Compound; System; Functional; Intrinsic atomic orbital charge on Ca [e]; Intrinsic atomic orbital charge on the 1-hydroxyethane-1,1-diphosphonate ligand [e]; Mean intrinsic atomic orbital charge per water ligand [e]; Intrinsic atomic orbital charge on the most positive H [e]
[Ca(C2H5O7P2)(H2O)6]⁻ dissolved in water; "distorted capped trigonal prismatic, singlet, ligand bound by 1 phosphoryl O, protonated at alcohol O and phosphoryl O; ligand, in any protonation state: 1-hydroxyethane-1,1-diphosphonate"; ωB97M-V/SMD//B3LYP-D4 with no outer waters; 1.75; -2.63; -0.02; 0.426